Simulation summary

formula & system & method & remark & shortest bond length between an H atom of the adsorbate and an Ge atom of the surface [Å] & largest change in Br–H bond distance upon adsorption [Å] \\
\hline
HBr adsorbed on the bare (111) surface of Ge in a (2×2) adatom plus rest-atom reconstruction & coverage 0.60 per nm², intact & r²SCAN+rVV10 & at best metastable, as a reacted form is lower in r2SCAN+rVV10 & 2.16 & 0.083 \\